SrCO3 in R3m, +1% uniaxial strain along [1-100] by r2SCAN+D3(BJ)-ATM -> static dielectric constant 8; vs measured: unstrained SrCO3 (phase not stated): static permittivity 8.85 (291 K, at 0.2 MHz)
K<sub>2</sub>SeSnTe in P2<sub>1</sub>/m by DFT (r2SCAN) -> static dielectric constant 13
Al<sub>2</sub>InN<sub>3</sub> in I-4m2, +1% biaxial strain in the (001) plane by DFT (PBEsol) -> static dielectric constant 10
F<sub>6</sub>SrTi in R-3m by DFT (PBEsol) (remark: doubtful: two programs disagree under PBEsol) -> static dielectric constant 21